Simulation summary

wurtzite GaN (P63mc), Ca on Ga's site next to S on N's site, charge +1, spin 1/2, about Cs symmetry, nucleus: Ga with 4 N at 1.92 to 1.95 Å, 1.95 Å from the atom with the most spin, mean of 2 alike by HSE -> ⁶⁹Ga quadrupole coupling constant 19.7 MHz, EFG asymmetry parameter η 0.47, Voronoi spin population of the atom -0.008 electrons, integrated s spin density inside the atomic PAW sphere -0.006 electrons, p-orbital spin population in the atom's PAW sphere -0.012 electrons, integrated d spin density inside the atomic PAW sphere 0.008 electrons